DFT results

With DFT (LDA), we obtain for a (0001)-oriented surface of CuAg₄S₂ [R3̄m] (slab thickness = 14.2 Å) (remark: doubtful: the average over energy may be far from the value at the Fermi level itself, and can even change the other way) a density of states within about 0.2 eV of the Fermi level of 0.404 states/eV per atom.